Computed values

| crystal | case | functional | remark | closest approach of the molecule's O to any surface H atom [Å] | z-position of the precursor Mo relative to the top heavy atom of the undisturbed layer [Å] | net Bader charge of the adsorbed molecule [e] |
|---|---|---|---|---|---|---|
| amorphous Al₂O₃ surface bearing 7.2 OH groups per nm² | MoO2Cl2 adsorbed on a full inhibitor layer of (dimethylamino)dimethyl(3,3,3-trifluoropropyl)silane (bound by SiMe2(C2H4CF3)(NMe2) + H* → SiC5H10F3* + C2H7N; 1.8 per nm²), supercell area of 1.11 nm² | r²SCAN+rVV10 | one patch of a glass that a learned potential made; the slab has a lower form | 1.97 | 0.7 | 0.00 |